DFT results

a-HfO2 slab with 6.7 surface OH per nm², reaction [C2H5S]* + HfCp(NMe2)3 → NMe2* + [C2H5S]Hf(C5H5)(NMe2)2 (HfCp(NMe2)3 = (cyclopentadienyl)tris(dimethylamido)hafnium) at a full inhibitor layer of ethanethiol (bound by EtSH + OH* → C2H5S* + H2O; 3.3 per nm²), less one molecule per cell,, 1.19 nm² surface unit cell, gas-phase pressure of 10 Pa / transition-state theory on rev-vdW-DF2//r2SCAN+rVV10 (remark: not checked against measurements; a lower path may exist; from a constrained structure, not a true saddle; one patch of a glass that a learned potential made; the products lie above the transition state; the separated products may be too high; with estimated vibrations) / log10 of the net rate per site in s⁻¹, ignoring competing reactions (150 °C): -7.3 / log10 of the net rate per site in s⁻¹, ignoring competing reactions (250 °C): -7.3 / log10 of the net rate per site in s⁻¹, ignoring competing reactions (350 °C): -7.2
a-SiO2 slab with 4.1 surface OH per nm², reaction O-[C5H13O2Si]* + RuCp2 → O-Ru(C5H5)* + [C5H13O2Si]C5H5 (RuCp2 = bis(cyclopentadienyl)ruthenium) at a full inhibitor layer of trimethoxy(propyl)silane (bound by Si(nPr)(OMe)3 + H* → SiC5H13O2* + CH4O; 2.8 per nm²), 1.45 nm² surface unit cell, gas-phase pressure of 10 Pa / transition-state theory on optB88-vdW//r2SCAN+rVV10 (remark: not checked against measurements; from a constrained structure, not a true saddle; one patch of a glass that a learned potential made; the final products' energy is unknown; the slab has a lower form; with estimated vibrations) / log10 of the net rate per site in s⁻¹, ignoring competing reactions (150 °C): -55.0 / log10 of the net rate per site in s⁻¹, ignoring competing reactions (250 °C): -44.7 / log10 of the net rate per site in s⁻¹, ignoring competing reactions (350 °C): -37.6
clean TiSi2(001) with the C54 structure, reaction C3H9Si* + H2O → C3H10OSi + H* at a full inhibitor layer of (dimethylamino)trimethylsilane (bound by SiMe3(NMe2) → SiC3H9* + C2H6N*; 1.3 per nm²), 1.57 nm² surface unit cell, gas-phase pressure of 10 Pa / transition-state theory on rev-vdW-DF2//r2SCAN+rVV10 (remark: r2SCAN+rVV10 missed its lab check on layers' densities and losses; a higher saddle may lie on the way; the slab has a lower form) / log10 of the net rate per site in s⁻¹, ignoring competing reactions (150 °C): 3.4 / log10 of the net rate per site in s⁻¹, ignoring competing reactions (250 °C): 2.9 / log10 of the net rate per site in s⁻¹, ignoring competing reactions (350 °C): 2.5 / log10 of the net rate per site in s⁻¹, ignoring competing reactions (450 °C): 2.3
bare Mo(110), reaction AlEt3 → AlEt2* + Et* (AlEt3 = triethylaluminium) at a full inhibitor layer of butanethiol (bound by BuSH → C4H9S* + ½ H2; 5.9 per nm²), 1.54 nm² cell, gas at 10 Pa / transition-state theory on rev-vdW-DF2//r2SCAN+rVV10 (remark: not checked against measurements; a higher saddle may lie on the way; an unconfirmed saddle; the inhibitors move aside, over an unknown barrier; the product can fall back, so it assumes a further step that takes 1 s; with estimated vibrations) / log10 of the net rate per site in s⁻¹, ignoring competing reactions (150 °C): -40.0 / log10 of the net rate per site in s⁻¹, ignoring competing reactions (250 °C): -35.3 / log10 of the net rate per site in s⁻¹, ignoring competing reactions (350 °C): -32.0
amorphous Al2O3 with 7.2 OH per nm², reaction O-H* + Mo(MeCp)(CO)2(NO) → O-Mo(CO)2(NO)* + MeCpH (Mo(MeCp)(CO)2(NO) = dicarbonyl(methylcyclopentadienyl)(nitrosyl)molybdenum) at a full inhibitor layer of aniline (bound by aniline + OH* → C6H6N* + H2O; 4.5 per nm²), 1.11 nm² cell, gas at 10 Pa / transition-state theory on ωB97M-V//r2SCAN+rVV10 (remark: not checked against measurements; from a constrained structure, not a true saddle; one patch of a glass that a learned potential made; the final products' energy is unknown; the slab has a lower form; with estimated vibrations) / log10 of the net rate per site in s⁻¹, ignoring competing reactions (150 °C): -83.2 / log10 of the net rate per site in s⁻¹, ignoring competing reactions (250 °C): -67.7 / log10 of the net rate per site in s⁻¹, ignoring competing reactions (350 °C): -57.2
clean Cu(111) surface, reaction [C6H6N]* + HfCp(NMe2)3 → NMe2* + [C6H6N]Hf(C5H5)(NMe2)2 (HfCp(NMe2)3 = (cyclopentadienyl)tris(dimethylamido)hafnium) at a full inhibitor layer of aniline (bound by aniline → C6H6N* + ½ H2; 5.4 per nm²), less one molecule per cell,, 1.48 nm² surface unit cell, gas-phase pressure of 10 Pa / transition-state theory on optB88-vdW//r2SCAN+rVV10 (remark: not checked against measurements; a higher saddle may lie on the way; a surface atom is drawn up, over an unknown barrier; an inhibitor lifts off the surface, over an unknown barrier; from a constrained structure, not a true saddle; the true top may be higher; with estimated vibrations) / log10 of the net rate per site in s⁻¹, ignoring competing reactions (150 °C): -23.8 / log10 of the net rate per site in s⁻¹, ignoring competing reactions (250 °C): -19.7 / log10 of the net rate per site in s⁻¹, ignoring competing reactions (350 °C): -16.9
clean W(110) surface, reaction BuCN → C5H8N* + H* (by C-H scission; BuCN = pentanenitrile), 1.13 nm² surface unit cell, gas-phase pressure of 10 Pa / transition-state theory on rev-vdW-DF2//r2SCAN+rVV10 (remark: this method missed its lab check on sticking probabilities; assumes that the H is carried off) / log10 of the net rate per site in s⁻¹, ignoring competing reactions (150 °C): 4.3 / log10 of the net rate per site in s⁻¹, ignoring competing reactions (250 °C): 4.4 / log10 of the net rate per site in s⁻¹, ignoring competing reactions (350 °C): 4.4 / log10 of the net rate per site in s⁻¹, ignoring competing reactions (450 °C): 4.3
TiN(111), with a full layer of O in the places of the next N, and H on one O in three, carrying the product of Mo(CO)6 → Mo(CO)5* + CO, reaction Mo(CO)5* + H2 → MoH(CO)5* + H* (with that H on an atom that held the fragment), 0.93 nm² surface unit cell, gas-phase pressure of 10 Pa / transition-state theory on optB88-vdW//r2SCAN+rVV10 (remark: not checked against measurements; other bonds change too; the precursor's own reaction is doubtful; the product can fall back, so it assumes a further step that takes 1 s; the saddle may be that of another motion; with estimated vibrations) / log10 of the net rate per site in s⁻¹, ignoring competing reactions (150 °C): -15.2 / log10 of the net rate per site in s⁻¹, ignoring competing reactions (250 °C): -13.9 / log10 of the net rate per site in s⁻¹, ignoring competing reactions (350 °C): -13.0 / log10 of the net rate per site in s⁻¹, ignoring competing reactions (450 °C): -12.3
clean Ru(0001) surface, reaction Ti(NMe2)4 → C8H23N4Ti* + H* (by C-H scission; Ti(NMe2)4 = tetrakis(dimethylamido)titanium), 1.01 nm² surface unit cell, gas-phase pressure of 10 Pa / transition-state theory on rev-vdW-DF2//r2SCAN+rVV10 (remark: this method missed its lab check on sticking probabilities; crowded by its periodic images) / log10 of the net rate per site in s⁻¹, ignoring competing reactions (150 °C): 4.2 / log10 of the net rate per site in s⁻¹, ignoring competing reactions (250 °C): 4.2 / log10 of the net rate per site in s⁻¹, ignoring competing reactions (350 °C): 4.1 / log10 of the net rate per site in s⁻¹, ignoring competing reactions (450 °C): 4.1
clean Rh(111) surface, reaction HfCl4 → HfCl3* + Cl*, 0.99 nm² surface unit cell, gas-phase pressure of 10 Pa / transition-state theory on rev-vdW-DF2//r2SCAN+rVV10 (remark: this method missed its lab check on sticking probabilities; its electronic state is in doubt; r2SCAN+rVV10's magnetism here may be an artefact; the product can fall back, so it assumes a further step that takes 1 s) / log10 of the net rate per site in s⁻¹, ignoring competing reactions (150 °C): -0.5 / log10 of the net rate per site in s⁻¹, ignoring competing reactions (250 °C): -0.3 / log10 of the net rate per site in s⁻¹, ignoring competing reactions (350 °C): -0.2 / log10 of the net rate per site in s⁻¹, ignoring competing reactions (450 °C): -0.1
AlN(0001), with NH2 on three in four of the top Al atoms and NH3 on the rest, reaction N-H* + Ru(C6H6)(chd) → N-Ru(chd)(C6H6·H)* (Ru(C6H6)(chd) = (benzene)(1,3-cyclohexadiene)ruthenium), 1.00 nm² cell, gas at 10 Pa / transition-state theory on r2SCAN+rVV10 (remark: this method missed its lab check on sticking probabilities; a higher saddle may lie on the way; a lower path may exist; the polar slab has an unscreened field; the product can fall back, so it assumes a further step that takes 1 s; with estimated vibrations) / log10 of the net rate per site in s⁻¹, ignoring competing reactions (150 °C): -40.1 / log10 of the net rate per site in s⁻¹, ignoring competing reactions (250 °C): -35.3 / log10 of the net rate per site in s⁻¹, ignoring competing reactions (350 °C): -32.1 / log10 of the net rate per site in s⁻¹, ignoring competing reactions (450 °C): -29.7
surface product of Ru(CpEt)2 + O-H* → O-Ru(CpEt)* + HCpEt on a-Ta2O5 with 4.7 OH sites per square nanometer, reaction Ru(EtCp)* + H2 → RuH* + EtCpH, 1.27 nm² surface unit cell, gas-phase pressure of 10 Pa / transition-state theory on ωB97M-V//r2SCAN+rVV10 (remark: not checked against measurements; a lower path may exist; a structure isn't fully relaxed; one patch of a glass that a learned potential made; other bonds change too; the adsorbed molecule has a nearly broken bond; the product can fall back, so it assumes a further step that takes 1 s; the saddle covers only part of the step; the slab has a lower form; with estimated vibrations) / log10 of the net rate per site in s⁻¹, ignoring competing reactions (150 °C): -17.4 / log10 of the net rate per site in s⁻¹, ignoring competing reactions (250 °C): -16.3 / log10 of the net rate per site in s⁻¹, ignoring competing reactions (350 °C): -15.6 / log10 of the net rate per site in s⁻¹, ignoring competing reactions (450 °C): -15.1